DFT results

Ni4Y2GeAs3 in P-4m2, tetragonal, point defect Ni_As (q = 0) (4-fold site), 30-atom cell; SG4; N(E) within ~0.4 eV of E_F: 0.559 states/eV per atom
Cu3BaO4 in Cmmm, orthorhombic, point defect Lu_Ba, 1 in 4; DFT (PBEsol) (remark: doubtful: the moment doesn't fit the electron count, so bands are partly filled on this k-mesh); N(E) within ~0.4 eV of E_F: 0.338 states/eV per atom; spin polarization ratio near the Fermi energy: 1.51 %; cell spin magnetic moment: 1.686 μ_B; maximum local spin moment: 0.235 μ_B
GaNi4Sc2Ge3 in P-4m2, tetragonal, point defect In_Ge (4-fold site), 1 in 12; r2SCAN meta-GGA; N(E) within ~0.4 eV of E_F: 0.616 states/eV per atom
La2ScIr4Ga3 in C222, Ba substituting for La, 1 in 6; MS0; N(E) within ~0.4 eV of E_F: 0.508 states/eV per atom
In5Bi in R32, neutral In vacancy (next to 3 Bi and 9 In), 24-atom cell; DFT (PBEsol); N(E) within ~0.4 eV of E_F: 0.511 states/eV per atom
Hf2Cu2GeSiSb2 in P-4m2; LDA+SOC; N(E) within ~0.4 eV of E_F: 0.255 states/eV per atom
TaRhCoZn in I-4m2, neutral Ta vacancy, 32-atom cell; DFT (PBEsol); N(E) within ~0.4 eV of E_F: 0.560 states/eV per atom
Mg2Sr3 in P4/mbm, tetragonal, point defect K_Sr (14-fold site), 1 in 24; r2SCAN+SOC; N(E) within ~0.4 eV of E_F: 0.987 states/eV per atom
Ga2In6Ba in P4/mmm, tetragonal; DFT (PBEsol) (remark: doubtful); N(E) within ~0.4 eV of E_F: 0.455 states/eV per atom
SrNb6Sn6 in P6/mmm, neutral Sn vacancy (site 1 of 3), 26-atom cell; DFT-LDA; N(E) within ~0.4 eV of E_F: 0.767 states/eV per atom
Sn3InCuAu in P3m1, trigonal, point defect As_Sn (site 4 of 6), 1 in 18; DFT (PBEsol); N(E) within ~0.4 eV of E_F: 0.399 states/eV per atom
Ta4GeSi in P4/mcc; DFT (PBEsol); N(E) within ~0.4 eV of E_F: 0.594 states/eV per atom; Voigt–Reuss–Hill shear modulus: 107.1 GPa; E_VRH: 276.6 GPa; elastic tensor component C11: 335.5 GPa; elastic tensor component C12: 169.4 GPa; elastic tensor component C13: 164.9 GPa